r2SCAN run on ZrAl3-type Pd3Mn finished: vibrational free energy (50 K) = 27 meV/atom, vibrational free energy (100 K) = 23 meV/atom, vibrational free energy (200 K) = 2 meV/atom, vibrational free energy (298 K) = -29 meV/atom, vibrational free energy (600 K) = -170 meV/atom, vibrational free energy (1000 K) = -416 meV/atom
r²SCAN + SOC run on orthorhombic Sr4AsNTe (Cmcm, orthorhombic) (remark: The undoped crystal's own electrons and holes change the coefficient by 10 μV/K or more up to 10¹⁸ per cm³ at 600 K and up to 10¹⁹ at 900 K, and the second set's often at heavier doping and lower temperature too. Those values hang on the gap, and on giving electrons and holes the same relaxation time. r2SCAN usually makes a gap too narrow. HSE06 gives these bands a gap of 1.13 eV) finished: undoped carriers of each sign (600 K) = 5.8e+16 per cm³, undoped carriers of each sign (900 K) = 1e+18 per cm³
r²SCAN + SOC run on orthorhombic CuYSrTe3 (Cmcm, orthorhombic), holes (remark: The undoped crystal's own electrons and holes change the coefficient by 10 μV/K or more up to 10¹⁹ per cm³ at 900 K, and the second set's often at heavier doping and lower temperature too. Those values hang on the gap, and on giving electrons and holes the same relaxation time. r2SCAN usually makes a gap too narrow. HSE06 gives these bands a gap of 0.97 eV) finished: Seebeck coefficient at 900 K (doping 1e+18 per cm³) = 210 μV/K, Seebeck coefficient at 900 K (doping 1e+19 per cm³) = 384 μV/K, Seebeck coefficient at 900 K (doping 1e+20 per cm³) = 215 μV/K, Seebeck coefficient at 900 K (doping 1e+21 per cm³) = 71 μV/K
r²SCAN + SOC run on orthorhombic VAgK2S4 (Fddd, orthorhombic) finished: undoped Seebeck coefficient with scattering by density of states (900 K) = 818 μV/K
HSE06 run on tetragonal ZnSr2Si2O7 (P-421m, tetragonal) finished: electronic permittivity = 2.74, refractive index = 1.65, birefringence = 0.007, reflectance below the gap = 0.061, electronic polarisability = 14.5 Å³ per formula unit
r²SCAN + SOC run on rhombohedral ordered LiTa0.25Nb0.75O3 (R3, rhombohedral), holes finished: Seebeck coefficient at 600 K (doping 1e+18 per cm³) = 855 μV/K, Seebeck coefficient at 600 K (doping 1e+19 per cm³) = 657 μV/K, Seebeck coefficient at 600 K (doping 1e+20 per cm³) = 459 μV/K, Seebeck coefficient at 600 K (doping 1e+21 per cm³) = 267 μV/K
r2SCAN run on trigonal SrGe4O9 (P321, trigonal) finished: strongest Raman line = 565 cm-1, strongest Raman line percent of area = 18, strongest Raman line efficiency = 62 ×10⁻⁹ per cm per sr, total Raman efficiency = 350 ×10⁻⁹ per cm per sr, mean electronic permittivity = 3.21
r²SCAN and r²SCAN+rVV10 run on orthorhombic Bi2O5Te (Aem2, orthorhombic) finished: largest Pockels coefficient = 2.91 pm/V, largest n3r = 32.7 pm/V, largest n3r over the permittivity along the field = 1.36 pm/V